DFT results

r²SCAN predicts that the substitutional-interstitial Cu-O pair (Cu on the Co site) in Co (cobalt metal) (space group Fm3̄m) (108-site supercell, 3.95 Å apart, sharing 1 host neighbour, O beside 6 Co) has a closest O-Co contact of 1.92 Å.